First-principles data

[DFT-PBEsol] α-cristobalite SiO2(101) with 4.9 single silanols per nm², band of the Si-O stretch of OH bonded to Si (mixed with the motion of the slab's own bonds; bend of OH bonded to Si; the higher in wavenumber of 2 such; 2 modes per cell) at the reacting site after the step O-H* + SiMe2(NMe2)2 → O-SiMe2(NMe2)* + HNMe2, 1.6 nm² cell (remark: not checked against measurements; the product may have lower forms; rough, from few k-points): infrared intensity (per cell, summed over both in-plane directions) = 240 km/mol
[rev-vdW-DF2] otherwise hydrogen-terminated Si(110) surface, band of the rock of SiH3 bonded to Si (2 modes per cell) at the reacting site after the step Si2H6(g) → Si2H5* + H* (at two bonded surface atoms (bare Si and bare Ge)), 1.3 nm² cell (remark: not checked against measurements; the product may have lower forms): infrared intensity (per cell, field normal to the surface) = 9.7 km/mol